Calculated properties

formula; space group; theory; result
Ti6NbIr5; Cmmm; DFT (r2SCAN); "EFG V_zz (Nb) 4.02 ×10²¹ V/m²; η_Q(Nb) 0.27; Nb quadrupolar coupling magnitude 31.1 MHz; max. NQR freq. (Nb) 5.15 MHz"
Ba2SnGe2; Cmmm; DFT (r2SCAN); "EFG V_zz (Ba) 6.92 ×10²¹ V/m²; η_Q(Ba) 0.35; Ba quadrupolar coupling magnitude 39.5 MHz; max. NQR freq. (Ba) 20.1 MHz; EFG V_zz (Sn) -25.9 ×10²¹ V/m²; η_Q(Sn) 0.73"
I₈In₂Pb; C2/m, monoclinic; r2SCAN+rVV10; "EFG V_zz (Pb) -4.84 ×10²¹ V/m²; η_Q(Pb) 0.80; EFG V_zz (In) -5.08 ×10²¹ V/m²; η_Q(In) 0.60; In quadrupolar coupling magnitude 94.8 MHz; max. NQR freq. (In) 15.3 MHz"
NbNi₁₄W; P4/mmm, tetragonal; DFT (r2SCAN); "EFG V_zz (Nb) -0.69 ×10²¹ V/m²; η_Q(Nb) 0.00; Nb quadrupolar coupling magnitude 5.32 MHz; max. NQR freq. (Nb) 0.887 MHz; EFG V_zz (W) 0.54 ×10²¹ V/m²; η_Q(W) 0.00"
GeTiY; I4/mmm, tetragonal; DFT (r2SCAN); "EFG V_zz (Y) -1.52 ×10²¹ V/m²; η_Q(Y) 0.00; EFG V_zz (Ti) -0.30 ×10²¹ V/m²; η_Q(Ti) 0.08; Ti quadrupolar coupling magnitude 1.81 MHz; max. NQR freq. (Ti) 0.387 MHz"
BaHfS₃; C2/m, monoclinic; r2SCAN+rVV10; "EFG V_zz (Ba) 5.24 ×10²¹ V/m²; η_Q(Ba) 0.58; Ba quadrupolar coupling magnitude 29.9 MHz; max. NQR freq. (Ba) 15.7 MHz"
Ca2Pt7GaAs3; I-4m2; DFT (r2SCAN); "EFG V_zz (Ca) 1.09 ×10²¹ V/m²; η_Q(Ca) 0.72; Ca quadrupolar coupling magnitude 1.08 MHz; max. NQR freq. (Ca) 0.218 MHz; EFG V_zz (Ga) -0.67 ×10²¹ V/m²; η_Q(Ga) 0.00"
C12H8Cl2FeN4; P21/c; r2SCAN+rVV10; "EFG V_zz (Fe) 20.0 ×10²¹ V/m²; η_Q(Fe) 0.39; EFG V_zz (Cl) -7.22 ×10²¹ V/m²; η_Q(Cl) 0.40; Cl quadrupolar coupling magnitude 14.3 MHz; max. NQR freq. (Cl) 7.31 MHz"
Cu₂FeO₇Sr₂Y; Ima2, orthorhombic; r2SCAN+U; "EFG V_zz (Sr) -2.96 ×10²¹ V/m²; η_Q(Sr) 0.57; Sr quadrupolar coupling magnitude 21.8 MHz; max. NQR freq. (Sr) 3.54 MHz; EFG V_zz (Y) -2.91 ×10²¹ V/m²; η_Q(Y) 0.02"
γ-Si3N4; Fd-3m; DFT (r2SCAN); "EFG V_zz (N) 2.94 ×10²¹ V/m²; η_Q(N) 0.00; N quadrupolar coupling magnitude 1.45 MHz; max. NQR freq. (N) 1.09 MHz"
C₂H₃KN₈O₂; P-1, triclinic; r2SCAN+rVV10; "EFG V_zz (K) 0.78 ×10²¹ V/m²; η_Q(K) 0.67; K quadrupolar coupling magnitude 1.13 MHz; max. NQR freq. (K) 0.606 MHz"
PdTe₅; P2/m, monoclinic; r2SCAN+rVV10; "EFG V_zz (Pd) 0.84 ×10²¹ V/m²; η_Q(Pd) 0.17; Pd quadrupolar coupling magnitude 13.4 MHz; max. NQR freq. (Pd) 4.01 MHz"
CrSi₃Ta₄; I4/mcm, tetragonal; DFT (r2SCAN); "EFG V_zz (Ta) 9.05 ×10²¹ V/m²; η_Q(Ta) 0.59; Ta quadrupolar coupling magnitude 694 MHz; max. NQR freq. (Ta) 143 MHz; EFG V_zz (Cr) -2.79 ×10²¹ V/m²; η_Q(Cr) 0.00"
CGaTeY₄; Cmcm, orthorhombic; DFT (r2SCAN); "EFG V_zz (Ga) -2.76 ×10²¹ V/m²; η_Q(Ga) 0.13; Ga quadrupolar coupling magnitude 11.4 MHz; max. NQR freq. (Ga) 5.73 MHz; EFG V_zz (C) 0.96 ×10²¹ V/m²; η_Q(C) 0.06"
Ca₃Ga₂Ge₃; Cmcm, orthorhombic; DFT (r2SCAN); "EFG V_zz (Ga) 2.43 ×10²¹ V/m²; η_Q(Ga) 0.92; Ga quadrupolar coupling magnitude 10.1 MHz; max. NQR freq. (Ga) 5.69 MHz"
GeTe2O6; C2/c; DFT (r2SCAN); "EFG V_zz (Ge) -5.13 ×10²¹ V/m²; η_Q(Ge) 0.51; Ge quadrupolar coupling magnitude 24.3 MHz; max. NQR freq. (Ge) 3.97 MHz; EFG V_zz (Te) -47.7 ×10²¹ V/m²; η_Q(Te) 0.28"